Simulation summary

| Crystal | Functional | Remark | Em of the Cu–vacancy complex on Au sites, ∥ [-111] [eV] | Em of the Cu–vacancy complex on Au sites, ∥ [1-45] [eV] |
|---|---|---|---|---|
| Cu diffusion along the Σ7 (321)[-111] symmetric tilt grain boundary in fcc Au | PBEsol | the same calculation in r2SCAN missed its lab check | 0.52 | 0.59 |